Calculated properties

compound; symmetry; case; expt.; theory; remark; result
Ag2 Ga1; No. 63; -; -; WC; -; density of states N(E) averaged over approximately EF ± 0.4 eV 0.280 states/eV per atom
Ta4AuGa; I422; -; -; DFT-PBEsol; -; density of states N(E) averaged over approximately EF ± 0.4 eV 0.637 states/eV per atom
Co1 Mn1 Si1; No. 194; -; Co1 Mn1 Si1 (TiNiSi type, Pnma): ordered moment = 3 μB (for Mn, approximate); HSEsol; -; "density of states N(E) averaged over approximately EF ± 0.4 eV 0.239 states/eV per atom; degree of spin polarisation around EF 0.14 %; max. atomic spin moment ms 3.631 μ_B"
Hf2 Rh1 Ru1; No. 123; 3 + 3 superlattice; -; DFT (r2SCAN); doubtful: the cells may differ in a second way, such as a distortion that only some of them made, so their differences needn't come from the stated change; density of states N(E) averaged over approximately EF ± 0.4 eV 0.564 states/eV per atom
Ir5 Ta3 Ti3 W1; No. 65; 2 + 2 superlattice; -; BEEF-vdW; -; density of states N(E) averaged over approximately EF ± 0.4 eV 0.761 states/eV per atom
Er2 Sb1 Se1; No. 166; -; -; DFT-PBEsol; doubtful; density of states N(E) averaged over approximately EF ± 0.4 eV 2.913 states/eV per atom
Ag1 Au1 In4; No. 125; 1 + 1 superlattice; -; DFT (r2SCAN); doubtful; density of states N(E) averaged over approximately EF ± 0.4 eV 0.333 states/eV per atom
In3 Ni2; No. 164; -; -; DFT-PBEsol; -; density of states N(E) averaged over approximately EF ± 0.4 eV 0.342 states/eV per atom
Ag2 Pt1; No. 164; -; -; DFT (LDA); -; density of states N(E) averaged over approximately EF ± 0.4 eV 0.351 states/eV per atom
Lu1 Y1; No. 164; 4 + 4 superlattice; -; WC; -; density of states N(E) averaged over approximately EF ± 0.4 eV 1.640 states/eV per atom
PdPtNi2Ge2; P21/m; 2 + 2 superlattice; -; r2SCAN-L; -; density of states N(E) averaged over approximately EF ± 0.4 eV 0.248 states/eV per atom
Au1 In1 Pd3; No. 15; -; -; DFT (LDA); -; density of states N(E) averaged over approximately EF ± 0.4 eV 0.425 states/eV per atom
As2 Cu1 Na2 Ni1; No. 187; -; -; r2SCAN+rVV10; -; density of states N(E) averaged over approximately EF ± 0.4 eV 0.578 states/eV per atom
Ni2 Pd2 Ti1 Zr1; No. 35; 2 + 2 superlattice; -; DFT-PBEsol; -; density of states N(E) averaged over approximately EF ± 0.4 eV 0.743 states/eV per atom
Co1 Ta1 Ti1 W1; No. 216; -; -; DFT-PBEsol; -; density of states N(E) averaged over approximately EF ± 0.4 eV 0.655 states/eV per atom
As1 Te2 Y3; No. 164; -; -; DFT (r2SCAN); -; density of states N(E) averaged over approximately EF ± 0.4 eV 0.470 states/eV per atom
Ag1 Au4 In1; No. 65; -; -; mBEEF; -; density of states N(E) averaged over approximately EF ± 0.4 eV 0.288 states/eV per atom
Co2Al2Ga; P-3m1; -; -; DFT (LDA); -; density of states N(E) averaged over approximately EF ± 0.4 eV 0.732 states/eV per atom
ScCoBC; Pmm2; 1 + 1 superlattice; -; WC; -; density of states N(E) averaged over approximately EF ± 0.4 eV 0.560 states/eV per atom
Al1 Ga1 Sn4 Y4; No. 59; 2 + 2 superlattice; -; hybrid DFT (HSE06); -; density of states N(E) averaged over approximately EF ± 0.4 eV 0.391 states/eV per atom
TaNbS4; P3m1; 2 + 2 superlattice; -; optB88-vdW; -; density of states N(E) averaged over approximately EF ± 0.4 eV 0.563 states/eV per atom
TaMoRh2; P4/mmm; 3 + 3 superlattice; -; DFT-PBEsol; -; density of states N(E) averaged over approximately EF ± 0.4 eV 0.711 states/eV per atom
orthorhombic CrB; -; -; -; LAK; -; density of states N(E) averaged over approximately EF ± 0.4 eV 0.601 states/eV per atom
La4PTeSe2; P2/m; -; -; DFT (r2SCAN); -; density of states N(E) averaged over approximately EF ± 0.4 eV 0.467 states/eV per atom